Simulation summary

Within PBEsol, Pb substituting for In (site 5 of 5) in Ni6CuIn5 in Pmm2 (20% Pb) is found to have a density of states within about 0.4 eV of the Fermi level of 0.500 states/eV per atom.

Within WC, AlV$_{2}$Re in Fm-3m is found to have a density of states within about 0.4 eV of the Fermi level of 1.140 states/eV per atom.

Within PBEsol, a substitutional Cl impurity at the C site (site 3 of 4) in TiHfCN in Pm (25% Cl) is found to have a density of states within about 0.4 eV of the Fermi level of 0.374 states/eV per atom.

Within rev-vdW-DF2, Zr substituting for W (site 3 of 4) in WMo in Pmm2 (1 in 16) is found to have a density of states within about 0.4 eV of the Fermi level of 0.510 states/eV per atom.

Within r²SCAN, a two-dimensional crystal of Y$_{4}$C$_{4}$I$_{3}$Br is found to have a density of states within about 0.4 eV of the Fermi level of 0.238 states/eV per atom.

Sb substituting for Se (next to 3 Mo) in TaMoS2Se2 in P3m1 (1 in 8) was studied in rev-vdW-DF2 (remark: doubtful), where its density of states within about 0.4 eV of the Fermi level equals 0.529 states/eV per atom.

Ge$_{3}$Si$_{3}$C in Cm was studied in PBEsol, where its density of states within about 0.4 eV of the Fermi level equals 0.079 states/eV per atom.

A substitutional As impurity at the S site in a sheet of TiSSe (25% As) was studied in LDA (remark: doubtful: the average over energy may be far from the value at the Fermi level itself, and can even change the other way), where its density of states within about 0.4 eV of the Fermi level equals 0.332 states/eV per atom.

Within optB88-vdW, CoNi$_{3}$Al$_{4}$ in Im-3m is found to have a density of states within about 0.4 eV of the Fermi level of 0.532 states/eV per atom, a spin polarisation near the Fermi level of -8.13 % and a largest spin moment on one atom of 0.403 μB.

alpha-Ta2C in P-3m1 was studied in PBE, where its density of states within about 0.4 eV of the Fermi level equals 0.264 states/eV per atom.

Within r²SCAN, a substitutional Sn impurity at the Cr site (site 1 of 3) in rhombohedral Cr$_{2}$Se$_{3}$ (25% Sn) is found to have a density of states within about 0.4 eV of the Fermi level of 0.241 states/eV per atom, a spin polarisation near the Fermi level of 28.72 %, a net spin moment of the cell of 8.931 μB and a largest spin moment on one atom of 3.259 μB.

A substitutional W impurity at the Zr site in Zr$_{2}$TaC$_{2}$N in I4/mmm (1 in 10) was studied in r²SCAN, where its density of states within about 0.4 eV of the Fermi level equals 0.282 states/eV per atom.

Within LDA, a substitutional Cd impurity at the In site in InGaPSb in P3m1 (1 in 9) is found to have a density of states within about 0.4 eV of the Fermi level of 0.180 states/eV per atom.

Within LDA, a substitutional S impurity at the P site in Na$_{2}$Re$_{2}$AsP in P4mm (under +3% of biaxial strain in the (001) plane, 1 in 4) is found to have a density of states within about 0.4 eV of the Fermi level of 0.550 states/eV per atom.

A neutral missing Al atom (site 1 of 3) in Ti$_{6}$GaAl$_{5}$ in C2/m (36-atom cell) was studied in PBEsol, where its density of states within about 0.4 eV of the Fermi level equals 0.894 states/eV per atom.

GdCo$_{3}$B$_{2}$ in P6/mmm was studied in r²SCAN, where its density of states within about 0.4 eV of the Fermi level equals 0.419 states/eV per atom, its spin polarisation near the Fermi level equals -15.00 % and its largest spin moment on one atom equals 6.769 μB.

A neutral H interstitial in LiHg3 in P63/mmc (under +1.2% of biaxial strain in the (0001) plane, 24-atom cell) was studied in PBE+D3, where its density of states within about 0.4 eV of the Fermi level equals 0.278 states/eV per atom.

A neutral missing Al atom (site 6 of 8) in Ti$_{3}$MoAl$_{8}$ in Imm2 (24-atom cell) was studied in PBEsol, where its density of states within about 0.4 eV of the Fermi level equals 0.588 states/eV per atom.

A substitutional Te impurity at the As site (next to 1 Sn and 3 Zn) in ZnSnAs$_{2}$ in R3m (1 in 14) was studied in LDA, where its density of states within about 0.4 eV of the Fermi level equals 0.142 states/eV per atom.

Within PBEsol, a neutral missing Cu atom in SrCu$_{2}$Ge$_{2}$ in I4/mmm (25-atom cell) is found to have a density of states within about 0.4 eV of the Fermi level of 0.371 states/eV per atom.

A substitutional Cl impurity at the C site in rock-salt HfC (1 in 16) was studied in PBEsol, where its density of states within about 0.4 eV of the Fermi level equals 0.205 states/eV per atom.

A substitutional Mg impurity at the Bi site in NaYBi in I4/mmm (25% Mg) was studied in PBEsol, where its density of states within about 0.4 eV of the Fermi level equals 0.639 states/eV per atom.

A substitutional Ge impurity at the Cu site in NiCu in Pm-3m (6.25% Ge) was studied in PBE, where its density of states within about 0.4 eV of the Fermi level equals 0.816 states/eV per atom.

Within WC, a neutral missing Zn atom in AuZn in P6$_{3}$/mmc (32-atom cell) (remark: doubtful: the k-mesh, or the interpolation on it, may be too coarse) is found to have a density of states within about 0.4 eV of the Fermi level of 0.257 states/eV per atom.